DFT results

With DFT (r2SCAN), we obtain for Mg12In3Al in P4/mmm a mean atomic volume of 21.8 Å³ per atom.
Calculations on orthorhombic BaAg5Ga2 in Immm, orthorhombic with DFT (r2SCAN) yield a stiffness coefficient c11 of 76.1 GPa, a stiffness coefficient c12 of 51.8 GPa, a stiffness coefficient c13 of 48.4 GPa, a stiffness coefficient c22 of 116 GPa, a stiffness coefficient c23 of 47.7 GPa and a stiffness coefficient c33 of 91.2 GPa.
With DFT (r2SCAN), we obtain for rhombohedral ScMgPd4Sn2 in R-3m, rhombohedral a calculated E_g of 0.00 eV.
With DFT (r2SCAN), we obtain for LaAg6In6 in Immm a closest Ag–Ag contact distance of 2.86 Å, a nearest-neighbour bond length d(Ag–In) of 2.88 Å, a closest In–In contact distance of 2.98 Å and a nearest-neighbour bond length d(La–In) of 3.36 Å.
With DFT (r2SCAN), we obtain for Mg3Ni in P42/mnm an imaginary part of the interband dielectric function at 0.5 eV of 99, an imaginary part of the interband dielectric function at 0.75 eV of 56, an imaginary part of the interband dielectric function at 1 eV of 24, an imaginary part of the interband dielectric function at 1.25 eV of 17, an imaginary part of the interband dielectric function at 1.5 eV of 18 and an imaginary part of the interband dielectric function at 2 eV of 18.
Calculations on hexagonal Gd3WO6(BO3) in P63, hexagonal with r2SCAN shifted to the HSE06 gap yield a RI (long-wavelength limit) of 2.04, a high-frequency relative permittivity of 4.18, a RI at 589 nm of 2.09, a Δn (long-wavelength limit) of 0.036, a birefringence at 589 nm of 0.041 and an Abbe coefficient of 36.
With DFT (r2SCAN), we obtain for Y5Ga2Ge in I4/mcm an unscreened intraband plasma energy of 1.74 eV, a lowest unscreened intraband plasma energy over electric-field directions of 1.50 eV, a lowest plasmon excitation energy of 13.74 eV, a negative of the ratio of the real to the imaginary part of the permittivity at 633 nm of 0.33, a solar energy absorption of an opaque layer of 48 % and a VLT (10 nm film) of 42 %.
With DFT (r2SCAN), we obtain for NbFeRu2 in Fm-3m a saturation magnetization of 0.95 T and a spin polarisation P(E_F) of -30 %.
With DFT (r2SCAN), we obtain for tetragonal Sc2MgCoC in P4/mmm, tetragonal (remark: metallic, and in good metals electrons carry most of the heat) a ratio of bulk modulus to shear modulus of 1.45, a compressional wave velocity of 7.23 km/s, a transverse speed of sound of 4.33 km/s, an average speed of sound of 4.80 km/s, a Debye temperature θ_D of 567 K and a glass limit of κ_lat of 1.4 W/mK.
Calculations on monoclinic PmCuMgSe3 in P21/m, monoclinic with r2SCAN shifted to the HSE06 gap (remark: 4f levels left out) yield a calculated offset of the absorption onset above the band gap of 0.54 eV, a photon energy at which the direct absorption coefficient reaches 10 μm⁻¹ of 3.09 eV, an optical absorption coefficient for vertical transitions at a wavelength of 589 nm of 2.2 per μm and a η_max of an ideal 0.5 μm thick solar cell (direct transitions only) of 20.9 %.
With DFT (r2SCAN), we obtain for cubic Ba2GdAmO6 in Fm-3m, cubic a ΔE_f of -3.14 eV/atom.
Calculations on cubic Ba2AgSn in Fm-3m, cubic with DFT (r2SCAN) yield a CIELAB lightness L* of 75, a CIELAB a* (+ red, − green) of -5, a CIELAB b* of -8 and a CIELAB chroma of 9.
With DFT (r2SCAN), we obtain for tetragonal NiPdPt6 in P4/mmm, tetragonal a calculated E_g of 0.00 eV.
With DFT (r2SCAN), we obtain for CuFeCrS4 in P4122 an average Bader charge of Cu of 0.61 e, an average Bader charge of Fe of 1.09 e, an average Bader charge of Cr of 1.39 e and an average Bader charge of S of -0.77 e.
Calculations on tetragonal Mn2MoGa in P4/mmm, tetragonal with DFT (r2SCAN) yield a per-atom electron population of the occupied Ga(4p) states of 2.6 and a Ga 4p-band center vs. E_F (occupied states) of -3.51 eV.
With r2SCAN shifted to the HSE06 gap, we obtain for monoclinic Li2PbGeSe4 in Cm, monoclinic a n(589 nm) at 53° from c of 2.95, a refractive index for 589 nm light polarised at an angle of 14° to the a-axis of 3.00 and a refractive index for 589 nm light polarised parallel to the b-axis of 3.11.